DFT results

Compound & Space group & Functional & Energy relative to the composition-weighted average of SrHN and BaHN in their Cmcm forms [meV/atom] \\
\hline
ordered Ba0.5Sr0.5HN & Amm2 & MACE-MPA-0 (machine-learned potential) & 28.27 \\